Calculated properties

Crystal & Symmetry & Theory & Result \\
\hline
Sr$_{2}$Ag$_{6}$Al$_{3}$ & R$\bar{3}$c & r2SCAN & reflectance (450 nm) 51 %; reflectance (550 nm) 64 %; reflectance (633 nm) 65 %; reflectance (650 nm) 65 % \\
La$_{2}$CuPdO$_{6}$ & P2$_{1}$/c & HSE06 & calculated least direct gap 1.47 eV \\